Calculated properties

bond scission of adsorbed WOCl3 that gives WCl3* and O* on tungsten (110); rev-vdW-DF2 (remark: this method puts whole depositions too far uphill); reaction energy (each species adsorbed separately) -0.39 eV
Si(111):H with one H per top Si, etch step (*Si)2SiBr2 + Br(g) → (*Si)SiBr3 + *Si• (Br• breaking the Si-Si back bond; once the site has reacted with 1 HBr), surface unit cell of 1.15 nm²; r2SCAN+rVV10 (remark: not checked against measurements; the path was followed in a higher electronic state; without the halogen atom's spin-orbit coupling); reaction energy (from the separated reactants to the product) -1.12 eV
amorphous TiO2 with 4.1 OH/nm², reaction MoO2(acac)2 → MoO2(acac)* + acac* (MoO2(acac)2 = bis(acetylacetonato)dioxomolybdenum), 1.46 nm² surface unit cell; HSE06-D3(BJ)//r2SCAN+rVV10 (remark: not checked against measurements; one patch of a glass that a learned potential made); reaction energy (from the separated reactants to the adsorbed products) -2.23 eV
bond scission of adsorbed CHCHCHCHCH that gives CHCHCHCHC* and H* on iridium (111); RPBE//rev-vdW-DF2 (remark: not checked against measurements); reaction energy (each species adsorbed separately) -0.26 eV